Calculated properties

r2SCAN with HSE06 band edges predicts that Bi on Mg's site in Bi2Mg4O9 [P-3c1] (site 4d at 1/3 2/3 0.02) (remark: further charges may be stable) has a triple donor level (+3/+2) below Ec of 1.13 eV.